glassy (HfO2)0.802(Y2O3)0.198; r²SCAN (remark: a learned potential made the glass); static dielectric constant 19.309
amorphous Hf78Mg22 oxide; r²SCAN (remark: a learned potential made the glass); static dielectric constant 17.479
glassy Ge28Te36Se36 (at.%); r²SCAN (remark: a learned potential made the glass); static dielectric constant 14.389
amorphous Hf57Zr43 oxide; r²SCAN (remark: a learned potential made the glass); static dielectric constant 22.416
glassy (HfO2)0.701(La2O3)0.299; r²SCAN (remark: a learned potential made the glass); static dielectric constant 22.331
glassy (HfO2)0.761(Al2O3)0.087(SiO2)0.087(BaO)0.065; r²SCAN (remark: a learned potential made the glass); static dielectric constant 15.881
glassy (Al2O3)0.449(MgO)0.333(SiO2)0.217; r²SCAN (remark: a learned potential made the glass); static dielectric constant 8.283
amorphous 41.8In2O3–41.1SiO2–17SnO2 (mol%); r²SCAN (remark: a learned potential made the glass); static dielectric constant 11.960